Within r2SCAN+rVV10, Sn2Se3 in Pnma is found to have a Sn 5s orbital occupancy per atom of 1.6, an occupied Sn 5s band centre relative to the VBM of -6.58 eV, a Sn 5p orbital occupancy per atom of 1.9, a Se 4p orbital occupancy per atom of 4.5 and an occupied Se 4p band centre relative to the VBM of -2.74 eV.

Within DFT (r2SCAN), MoPt7 in I4/mmm is found to have a m(Mo) of 0.60 Bohr magnetons.

Y2Mn4Zn3C3 in C2/c was studied in DFT (r2SCAN), where its Y 4d orbital occupancy per atom equals 2.4, its barycentre of the filled part of the Y 4d band referenced to the Fermi energy equals -2.81 eV, its Mn 3d orbital occupancy per atom equals 5.7, its barycentre of the filled part of the Mn 3d band referenced to the Fermi energy equals -2.80 eV, its Zn 3d orbital occupancy per atom equals 10 and its barycentre of the filled part of the Zn 3d band referenced to the Fermi energy equals -7.33 eV.

The 193Ir Mössbauer spectrum of NiIr3 in Cmmm was studied in DFT (r2SCAN), where its average Mössbauer isomer shift (IS) referenced to iridium metal equals 0.37 mm/s.

Within r2SCAN+rVV10, Sr2InS4 in P-1 is found to have a m_e* of 0.81 m_0.

The 155Gd Mössbauer spectrum of GdNiAl4Ge2 in R-3m was studied in DFT (r2SCAN), where its Gd isomer shift relative to the SmPd3 source equals 0.54 mm/s, its signed quadrupole coupling constant (QCC) of Gd equals 1.03 mm/s, its EFG tensor eigenvalue V_zz for Gd equals 2.35 ×10²¹ V/m² and its η_Q(Gd) equals 0.00.

Within DFT (r2SCAN), VWPd4 in P4/mmm is found to have a ΔE_f of -0.16 eV atom⁻¹.

Within DFT (r2SCAN), Ba2AuSi2 in C2/m is found to have an average interband ε₂ between 800 and 2500 nm of 18.

KY(SeO4)2 in C2/m was studied in DFT (r2SCAN), where its average K Bader charge equals 0.91 e, its average Y Bader charge equals 2.36 e, its average Se Bader charge equals 3.02 e and its average O Bader charge equals -1.16 e.

Na2Mg2O3 in P2_1/c was studied in r2SCAN+SOC, where its spin splitting ΔE_VB equals 0.00 meV, its VB spin-splitting coefficient α equals 0.00 eV Å, its conduction band spin-splitting energy equals 0.00 meV and its spin-splitting coefficient α_CB equals 0.00 eV Å.

Y3Ga5SnO14 in P321 was studied in DFT (r2SCAN), where its Sn 5s orbital occupancy per atom equals 0.6, its occupied Sn 5s band centre relative to the VBM equals -5.92 eV, its Sn 5p orbital occupancy per atom equals 0.9, its occupied Sn 5p band centre relative to the VBM equals -3.38 eV, its O 2p orbital occupancy per atom equals 5.0 and its occupied O 2p band centre relative to the VBM equals -1.83 eV.

Tl4PbI6 in Pbam was studied in r2SCAN+rVV10, where its conduction-band density-of-states effective mass equals 0.41 m_0, its N_c at 300 K equals 6.5e+18 cm⁻³, its energy separation between the two lowest conduction bands equals 0.00 eV, its effective mass of holes equals 0.86 m_0, its valence band DOS mass equals 1.5 m_0 and its valence-band effective DOS at 300 K equals 4.5e+19 cm⁻³.

Na3CeZr2Te6 in C2/m was studied in r2SCAN+rVV10, where its saturation magnetization equals 0.094 T and its spin polarization ratio at the Fermi level equals 66 %.

Within DFT (r2SCAN), Fe2IrSi in P4mm is found to have a density of states at the Fermi level of 0.30 per eV per atom.

WCrB2 in I-4m2 was studied in DFT (r2SCAN), where its EFG tensor eigenvalue V_zz for W equals -2.07 ×10²¹ V/m², its η_Q(W) equals 0.07, its EFG tensor eigenvalue V_zz for Cr equals -2.44 ×10²¹ V/m², its η_Q(Cr) equals 0.54, its magnitude of e²qQ/h at the Cr site equals 8.84 MHz and its highest Cr NQR frequency equals 4.63 MHz.

YCu2AlGe in I4mm was studied in DFT (r2SCAN), where its NN Cu–Al separation equals 2.41 Å, its NN Cu–Ge separation equals 2.43 Å and its NN Y–Ge separation equals 3.11 Å.

Within DFT (r2SCAN), Zr3Ti3NiAs2 in P-62m is found to have a NN Ti–Ni separation of 2.47 Å, a NN Ti–As separation of 2.77 Å and a NN Zr–As separation of 2.80 Å.

NaScNp2O8 in Cmmm was studied in r2SCAN+U, where its ΔE_f equals -3.01 eV atom⁻¹.

Within r2SCAN+rVV10, Tl2BiSbSe4 in Imma is found to have an absorptive part of the interband relative permittivity at 0.5 eV of 2.6, an absorptive part of the interband relative permittivity at 0.75 eV of 4.0, an absorptive part of the interband relative permittivity at 1 eV of 5.9, an absorptive part of the interband relative permittivity at 1.25 eV of 10, an absorptive part of the interband relative permittivity at 1.5 eV of 14 and an absorptive part of the interband relative permittivity at 2 eV of 25.

Within DFT (r2SCAN), Sc2PtAs in Amm2 is found to have a reflectivity at 450 nm of 54 %, a reflectivity at 550 nm of 47 %, a reflectivity at 633 nm of 44 % and a reflectivity at 650 nm of 43 %.

silver(III) fluoride in Im-3 was studied in DFT (r2SCAN), where its ΔE_f equals -1.16 eV atom⁻¹.

Within DFT (r2SCAN), Y6Mg23Ga in Fm-3m is found to have an Y 4d orbital occupancy per atom of 2.5, a barycentre of the filled part of the Y 4d band referenced to the Fermi energy of -1.16 eV, a Ga 4s orbital occupancy per atom of 1.3, a barycentre of the filled part of the Ga 4s band referenced to the Fermi energy of -5.90 eV, a Ga 4p orbital occupancy per atom of 2.8 and a barycentre of the filled part of the Ga 4p band referenced to the Fermi energy of -1.35 eV.

Within DFT (r2SCAN), Fe2CoNi5 in Pbam is found to have an average Fe Bader charge of 0.48 e, an average Co Bader charge of 0.01 e and an average Ni Bader charge of -0.19 e.

Within r2SCAN+rVV10, NpHCl5 in C2/c is found to have a modulus of the Np atomic spin moment with SO coupling of 2.68 Bohr magnetons and a total spin magnetic moment with spin-orbit coupling of 2.88 μB per formula unit.